MgFe4O5 (C2221, No. 20) was studied in r²SCAN+U, where its computed band gap equals 1.0 eV. SrYSnSb3 (Pm) was studied in r2SCAN meta-GGA, where its computed band gap equals 0.0 eV. Within r²SCAN+rVV10, SbSe2 (C2/m, No. 12) (no spin) is found to have a computed band gap of 0.3 eV. In6ReO12 (R-3, No. 148) was studied in r2SCAN meta-GGA, where its computed band gap equals 0.4 eV.